First-principles data

Within PET-OMat-S (machine-learned potential), Pt$_5$Cr (Cmmm) is found to have an E$_f$ of -0.19 eV atom⁻¹.
A (010)-oriented surface of Sn$_2$Ni$_3$Cu$_2$ (Cm) (slab thickness = 9.7 Å) was studied in GGA-PBEsol, where its surface energy σ equals 1.34 J/m².
A neutral Ta-on-Mo antisite (next to 4 Mo and 4 Ta) in Ta2Mo3 (R-3m) (35-atom cell) was studied in GGA-PBEsol, where its N(E) within ~0.4 eV of E$_F$ equals 0.525 states/eV per atom.
Within OFR2, N-site C (site 6 of 8) in Al$_2$Zn$_3$Si$_3$N$_8$ (Pm) (1 in every 16 substituted) (remark: doubtful: it includes the strain energy of another functional's geometry) is found to have an energy of substitution of 1.28 eV.
Within GGA-PBEsol, a (111)-oriented surface of Ga$_2$Ti$_6$C (Fm$\bar{3}$m) (slab thickness = 14.0 Å) is found to have a surface energy σ of 2.05 J/m².
Ga-site Sn (next to 3 As and 1 P) in ordered GaP$_{0.125}$As$_{0.875}$ (I$\bar{4}$2m) (1 in every 16 substituted) was studied in GGA-PBEsol, where its calculated width of the largest electronic gap close to E$_F$ equals 0.349 eV and its calculated HOMO-LUMO energy gap ΔE$_{HL}$ equals 0.000 eV.
A film with its surfaces parallel to the (100) planes of SnNiSc (~10 Å thick, outermost Sn replaced by In) was studied in BEEF-vdW, where its N(E) within ~0.2 eV of E$_F$ equals 0.708 states/eV per atom.
N-site P (next to 3 Hf and 3 Sc) in HfSc$_2$N$_3$ (P$\bar{3}$m1) (1 in every 12 substituted) was studied in r²SCAN (remark: doubtful), where its energy of substitution equals 3.61 eV.
ordered PuAs$_{0.5}$P$_{0.5}$ (P4/mmm) was studied in PBEsol+SOC, where its calculated E$_{gap}$ equals 0.00 eV.
Within GGA-PBEsol, the (110) surface of Y2CoZn (Fm-3m) (12.0 Å film) is found to have a workfunction of 3.32 eV.
AgCd2AlS4 (I-42m) was studied in PET-MAD-S 1.6 (machine-learned potential), where its elastic stiffness c44 equals 26.15 GPa, its ν$_{VRH}$ equals 0.365, its v$_L$ (polycrystal) equals 4.470 km s⁻¹, its S-wave velocity of the polycrystalline material equals 2.060 km s⁻¹ and its Debye temperature from elastic constants equals 242.2 K.
Cs5AuAs2 (R-3m) was studied in GGA-PBEsol (remark: doubtful), where its average electronic part of the relative permittivity equals 7.931 and its n$_{avg}$ (long-wavelength limit, mean over directions) equals 2.816.